Simulation summary

1. monoclinic Ge1 O12 Si4 Sn1 (space group C2), (001) plane strained biaxially by +1%: DFT-PBE CBM effective mass 0.67 m_0